Calculated properties

## V (space group P63/mmc)
r²SCAN results
spectral width of the indefinite-permittivity range: 0.00 eV
average imaginary part of the interband relative permittivity (800–2500 nm): 59

## Y2Ni3Ge (space group R-3m)
r²SCAN results
spectral width of the indefinite-permittivity range: 0.00 eV
average imaginary part of the interband relative permittivity (800–2500 nm): 41

## CaLaMg4 (space group Imm2)
r²SCAN results
spectral width of the indefinite-permittivity range: 0.00 eV
average imaginary part of the interband relative permittivity (800–2500 nm): 46

## CaZn3Al2 (space group P6/mmm)
r²SCAN results
spectral width of the indefinite-permittivity range: 0.00 eV
average imaginary part of the interband relative permittivity (800–2500 nm): 44

## MgGa9Al2 (space group P6/mmm)
r²SCAN results
spectral width of the indefinite-permittivity range: 0.00 eV
average imaginary part of the interband relative permittivity (800–2500 nm): 117

## Mg4TiNb3N8 (space group R-3m)
r²SCAN results
spectral width of the indefinite-permittivity range: 0.56 eV
average imaginary part of the interband relative permittivity (800–2500 nm): 0.93

## Sc2Au3In (space group P-3m1)
r²SCAN results
spectral width of the indefinite-permittivity range: 0.00 eV
average imaginary part of the interband relative permittivity (800–2500 nm): 42

## YbCuW2O8 (space group P2/c)
r²SCAN results
spectral width of the indefinite-permittivity range: 0.00 eV
average imaginary part of the interband relative permittivity (800–2500 nm): 0.45

## Sr2Ni4ZnSb3 (space group P-4m2)
r²SCAN results
spectral width of the indefinite-permittivity range: 0.00 eV
average imaginary part of the interband relative permittivity (800–2500 nm): 23

## Yb2Cu2Al (space group Immm)
r²SCAN results
spectral width of the indefinite-permittivity range: 0.00 eV
average imaginary part of the interband relative permittivity (800–2500 nm): 54

## La4P3Cl (space group Cmmm)
r²SCAN+rVV10 results
spectral width of the indefinite-permittivity range: 0.00 eV
average imaginary part of the interband relative permittivity (800–2500 nm): 5.6

## Y4SbS2 (space group Cmcm)
r²SCAN results
spectral width of the indefinite-permittivity range: 0.00 eV
average imaginary part of the interband relative permittivity (800–2500 nm): 31

## CaAu3Al3 (space group P21/m)
r²SCAN results
spectral width of the indefinite-permittivity range: 0.00 eV
average imaginary part of the interband relative permittivity (800–2500 nm): 56

## SrY4In5 (space group P4/mmm)
r²SCAN results
spectral width of the indefinite-permittivity range: 0.00 eV
average imaginary part of the interband relative permittivity (800–2500 nm): 33

## YIrIn4 (space group Cmcm)
r²SCAN results
spectral width of the indefinite-permittivity range: 0.00 eV
average imaginary part of the interband relative permittivity (800–2500 nm): 35

## Y2Mg3Cu (space group P63/mmc)
r²SCAN results
spectral width of the indefinite-permittivity range: 0.00 eV
average imaginary part of the interband relative permittivity (800–2500 nm): 44